Pu2Pd2In in P4/mbm, (100) surface, 11.1 Å film by PBEsol+SOC (remark: not the ground state) => DOS near E<sub>F</sub> (about ±0.2 eV) 2.965 states/eV per atom, maximum spin magnetic moment on a single atom 5.045 Bohr magnetons, largest absolute orbital contribution to an atom's magnetic moment 2.745 Bohr magnetons
intermetallic PdAu<sub>4</sub>Ag<sub>4</sub> (100) in I4/mmm, no. 139, 8.6 Å film by r2SCAN+SOC (remark: doubtful) => DOS near E<sub>F</sub> (about ±0.2 eV) 0.352 states/eV per atom
ThNiAl in P-62m by r²SCAN => DOS near E<sub>F</sub> (about ±0.2 eV) 0.396 states/eV per atom
cesium rhodium nickel sulfide Cs<sub>2</sub>Rh<sub>2</sub>NiS<sub>4</sub>, (110) slab, about 8 Å thick (on the ordered crystal's own axes), with O for the outermost S by HSE06 => DOS near E<sub>F</sub> (about ±0.2 eV) 0.155 states/eV per atom, spin polarization near E<sub>F</sub> 20.91 %, maximum spin magnetic moment on a single atom 0.610 Bohr magnetons
intermetallic Nb<sub>4</sub>Mo in I4/m, no. 87 by HSE12 => DOS near E<sub>F</sub> (about ±0.2 eV) 0.903 states/eV per atom
Ti2Co2NiSi4 in P-3m1 by OFR2 => DOS near E<sub>F</sub> (about ±0.2 eV) 0.500 states/eV per atom
VNi in P4/mmm by HSE06 => DOS near E<sub>F</sub> (about ±0.2 eV) 0.612 states/eV per atom, mean Fermi velocity ⟨v<sub>F</sub>⟩ 5.163 10⁵ m/s
intermetallic Cu<sub>2</sub>Al, (001) slab, about 11 Å thick, with Ag for the outermost Al by HSE06 => DOS near E<sub>F</sub> (about ±0.2 eV) 0.259 states/eV per atom